DFT results

ωB97M-V//ωB97X-D3(BJ) run on loss of I⁻ from SeI2 on gas-phase electron attachment to leave neutral SeI (remark: not checked against measurements) finished: thermodynamic energy threshold E_thr at 0 K = -1.53 eV
harmonic transition-state theory on r2SCAN+rVV10//rev-vdW-DF2 run on reaction Ti(N(CH3)2)4* + H* → Ti(N(CH3)2)3* + HN(CH3)2* on Si-terminated TiSi(210) (axes b < c < a) (remark: the same calculation in rev-vdW-DF2 missed its lab check on barriers) finished: log10 of the forward rate constant in s⁻¹ at 200 °C, per site at unit coverages = 5.4, log10 of the forward rate constant in s⁻¹ at 300 °C, per site at unit coverages = 6.8, log10 of the forward rate constant in s⁻¹ at 400 °C, per site at unit coverages = 7.8, log10 of the reverse rate constant in s⁻¹ at 300 °C, per site at unit coverages = -3.2
ωB97M-V/C-PCM//B3LYP-D4 run on HF attack on SiH(OSiH3)2–OSiH3 (molecular model of hydridosilsesquioxane) in water with cleavage of the Si–O bond, 3 added explicit waters, c(etchant) = 1 mol/L, along the associative path (remark: this method missed its lab check) finished: Gibbs free energy of association of the separated reactants into the reactant complex at 25 °C = 43.0 kJ/mol, Gibbs free energy of the first transition state (Si-F bond formation and H transfer) relative to the separated reactants at 25 °C = 70.8 kJ/mol, free energy of intermediate 1 (adduct) at 25 °C with respect to the separated reactants = 58.7 kJ/mol, ΔG(separated reactants → adduct Int2) at 25 °C = 46.8 kJ/mol, TS3 free energy vs. free reactants (Si-O bond rupture, 25 °C) = 48.2 kJ/mol, Gibbs free energy change from the separated reactants to the product complex at 25 °C = 31.7 kJ/mol
optB88-vdW//r2SCAN+rVV10 run on AlN(0001), with NH2 on three in four of the top Al atoms and NH3 on the rest, reaction N-H* + SiMe3(NMe2) → N-SiMe3* + HNMe2 (SiMe3(NMe2) = (dimethylamino)trimethylsilane), 1.00 nm² cell (remark: r2SCAN+rVV10 missed its lab check on barriers; a lower path may exist; the polar slab has an unscreened field) finished: activation barrier from the adsorbed state = 2.63 eV, ΔETS (vs. separated reactants) = 1.87 eV